Simulation summary

Calculations on K<sub>4</sub>ZnCdPbSn (Cm, #8) with r2SCAN yield an enthalpy of mixing ΔH<sub>mix</sub> from the Amm2 end members K<sub>4</sub>Zn<sub>2</sub>PbSn and K<sub>4</sub>Cd<sub>2</sub>PbSn of 1.469 meV/atom.